Simulation summary

a-SiOₓ (x = 1.75, Si40O70 model), reaction Si-O + NH3 → Si-NH2 + H-O of one molecule with one Si-O bond, one selected typical bond of 1.63 Å, first shell of 3 O and 1 Si around the attacked Si and 2 Si around the departing O, whose bond angle is 147°
functional: r²SCAN+rVV10
remark: barely checked against measurements; the glass is a bond-switching model; other bonds change too; probably about 0.2 eV too low, to judge by coupled cluster on molecules; includes the molecule's move from another atom, where it may react more easily; the attacked bond doesn't fully break
E_TS − E(lowest state of the molecule beside the bond): 2.01 eV

amorphous SiO2 film surface with an areal OH density of 4.1/nm², reaction O-H* + Mo(NMe2)4 → O-Mo(NMe2)3* + HNMe2 (Mo(NMe2)4 = tetrakis(dimethylamido)molybdenum) at a full inhibitor layer of acetic acid (bound by AcOH + OH* → C2H3O2* + H2O; 3.4 per nm²), less one molecule per cell,, 1.45 nm² slab cell, gas phase at 10 Pa
functional: transition-state theory on r²SCAN+rVV10
remark: not checked against measurements; from a constrained structure, not a true saddle; one patch of a glass that a learned potential made; the slab has a lower form; with estimated vibrations
Arrhenius parameter E_a for the rate constant from the adsorbed state at 250 °C: 0.16 eV
log10 of the first-order pre-exponential factor for reaction of the adsorbed species in s⁻¹ at 250 °C: 13.1
common logarithm of the forward reaction rate coefficient (per second, from the adsorbed state) at 250 °C: 11.6
log10(k_rev/s⁻¹) at 250 °C: 5.2
log10 of the reaction probability at 250 °C: -4.2